Calculated properties

compound; symmetry; case; method; remark; result
Hf₂AgIn; P4mm; -; PBE; -; "mean density of states in a window of roughly ±0.2 eV centred on EF 0.638 states/eV per atom; avg. Fermi velocity vF 3.683 10⁵ m/s"
MnPtTe₂; Imm2; -; PBEsol; -; "mean density of states in a window of roughly ±0.2 eV centred on EF 0.596 states/eV per atom; spin polarisation in the vicinity of the Fermi level -7.52 %; maximum atom-resolved spin moment 3.412 μ_B"
Ge₇SeTe₆; R3; -2.4% isotropic strain within the (0001) plane; r2SCAN; -; out-of-plane strain normal to (0001) 3.812 %
MoSe₂ (molybdenum(IV) selenide); -; nanosheet, both in-plane lattice constants changed by -1%; PBEsol; -; minimum optical phonon frequency ω_min at the Γ point (imaginary modes negative) 168.4 cm-1
CuZr; Cmcm; -; EAM (force field); doubtful: it relaxed to a cell whose proportions differ from the given one's by over 8%; cell volume per atom 18.2 Å³ per atom
ScGa₂N₃; Imm2; -; r2SCAN; without LO-TO splitting; highest-frequency Γ mode without LO–TO splitting 647 cm-1
ordered Ga₀.₂Al₀.₈P₀.₈As₀.₂; R3m; P = 2 GPa; PBEsol; -; cell volume per atom 20.4 Å³ per atom
TaVN₂; P3m1; P = 3 GPa; PBEsol; -; volume change -1.170 %
Cr₄AlSnC₂; P6̄m2; -; PET-OMat-S (machine-learned potential); -; formation energy per atom -0.06 eV per atom
TiSiO4; P-6m2; -; PET-OMAD-S (machine-learned potential); without LO-TO splitting; highest-frequency Γ mode without LO–TO splitting 1185 cm-1
HfFe₂; Fd3̄m; -; MACE-MPA-0 (machine-learned potential); -; formation energy per atom -0.35 eV per atom
Ag2InSn; P3m1; -0.8% biaxial strain in the (0001) plane; PBEsol; -; mean in-plane normal stress in the tension-positive convention -1.054 GPa